Simulation summary

formula; symmetry; case; functional; theoretical band gap Eg [eV]; lab value
InSc₅N₆; No. 10; ε_biax = +1.6% in the (001) plane; WC; 0.37; -
AlTi₄N₅; No. 166; at the lattice parameters of Sc₄AlN₅; GGA-PBE; 0.00; -
ZrP₂S₆; No. 43; ε_biax = -2.4% in the (100) plane; HSE06@PBE; 3.23; -
AlGa₂P₃; No. 156; +1% biaxial (112̄0) strain at constant perpendicular cell length; PBE0@PBE; 2.94; -
InB₇N₈; No. 38; at 4 GPa; GLLB-SC; 2.66; -
GaBAs₂; No. 160; -; HSE06@PBE; 0.90; -
ZnMg₂O₃; No. 139; uniaxial strain ∥ [100]: -0.8%; PBE0@PBE; 5.05; -
otavite (CdCO3); R-3c; +4.5% biaxial strain in the (0001) plane, other dimensions held; HSE06@PBE; 3.99; -
C; Fd-3m; -; GW (G₀W₀@PBE); 5.48; band gap = 5.5 eV (diamond, 300 K)
SnHfSr₂N₄; No. 12; -; GGA-PBE; 1.13; -
Y₃GaN₄; No. 156; -; GW (G₀W₀@PBE); 1.58; -
anatase TiO2; I41/amd; -2.25% uniaxial strain along [001]; HSE; 3.43; unstrained TiO2 (anatase, I41/amd): band gap = 3.2 eV